Compound  Space group  System  Functional  Remark  Result
Ag  #225  in shear on (111) along [1-10], other stresses relaxed  r2SCAN  -  effective elastic constant of the slowest sound wave at shear strain γ = 10.5% 4.1 GPa
GaSb  #216  in uniaxial strain normal to (110), lateral lattice held  r2SCAN  -  minimum eigenvalue of the acoustic tensor at 21% tensile strain 7.7 GPa
IrAl₃  #194  Na3As-type structure, in shear on (11-20) along [1-100], other stresses relaxed  r2SCAN  -  effective elastic constant of the slowest sound wave at shear strain γ = 18.7% 15.6 GPa
InSb  F-43m  in shear on (111) along [1-10], other stresses relaxed  r2SCAN  -  effective elastic constant of the slowest sound wave at shear strain γ = 24.5% 3.5 GPa
CdSe  P63mc  wurtzite structure, in tension along [2-1-10], other stresses relaxed  r2SCAN  -  minimum eigenvalue of the acoustic tensor at 20% tensile strain 2.8 GPa
WC  #187  WC-type structure, under a constant hydrostatic pressure of 8 GPa, in shear on (0001) along [1-100], other stresses relaxed, stress and strain counted from the hydrostatic state  r2SCAN  -  effective elastic constant of the slowest sound wave at shear strain γ = 14% 82.6 GPa
AlAs  #216  in shear on (001) along [100], other stresses relaxed  r2SCAN  -  effective elastic constant of the slowest sound wave at shear strain γ = 31.5% 3.6 GPa
NbAl₃  #139  D022 structure, under a constant hydrostatic pressure of 4 GPa, in tension along [001], other stresses relaxed, stress and strain counted from the hydrostatic state  r2SCAN  past the first instability in r2SCAN  minimum eigenvalue of the acoustic tensor at 17.5% tensile strain 30.8 GPa; minimum eigenvalue of the acoustic tensor at 20% tensile strain 12.3 GPa; minimum eigenvalue of the acoustic tensor at 22.5% tensile strain 14.0 GPa
P  #64  black-phosphorus-type structure, axes a < c < b, in shear on (010) along [101], other stresses relaxed  r2SCAN+rVV10  -  effective elastic constant of the slowest sound wave at shear strain γ = 14% 0.7 GPa
BaF₂  #225  fluorite-type structure, in tension along [111], other stresses relaxed  r2SCAN  -  minimum eigenvalue of the acoustic tensor at 12.5% tensile strain 10.6 GPa
SiO₂  #92  α-cristobalite structure, in tension along [001], other stresses relaxed  r2SCAN  past the first instability in r2SCAN  minimum eigenvalue of the acoustic tensor at 10% tensile strain 22.5 GPa; minimum eigenvalue of the acoustic tensor at 12.5% tensile strain 12.4 GPa; minimum eigenvalue of the acoustic tensor at 15% tensile strain 23.9 GPa; minimum eigenvalue of the acoustic tensor at 17.5% tensile strain 21.9 GPa; minimum eigenvalue of the acoustic tensor at 30% tensile strain 13.6 GPa; minimum eigenvalue of the acoustic tensor at 50% tensile strain 5.9 GPa
MoSi₂  #180  C40 structure, in tension along [0001], other stresses relaxed  r2SCAN  treated as a metal, though r2SCAN gives it a small gap; past the first instability in r2SCAN  minimum eigenvalue of the acoustic tensor at 15% tensile strain 73.9 GPa; minimum eigenvalue of the acoustic tensor at 22.5% tensile strain 34.4 GPa
BeSe  F-43m  in shear on (111) along [1-10], other stresses relaxed  r2SCAN  -  effective elastic constant of the slowest sound wave at shear strain γ = 35% 5.1 GPa
RhSi  P213  B20 structure, in tension along [110], other stresses relaxed  r2SCAN  -  minimum eigenvalue of the acoustic tensor at 10% tensile strain 24.2 GPa